{"formula": "Ru2Pt", "sg": "Immm, orthorhombic", "case": "neutral antisite Ru on the Pt sublattice (Ru_{Pt}), calculated in a cell of 27 atoms", "xc": "DFT (PBEsol)", "mean outward shift of the defect site's first shell of neighbours [Å]": -0.036, "largest shift of a host atom [Å]": 0.043}
{"formula": "Cd2Bi2O4BrCl", "sg": "Pm, monoclinic", "xc": "PBE+D3(BJ)", "formation energy [eV per atom]": -1.2}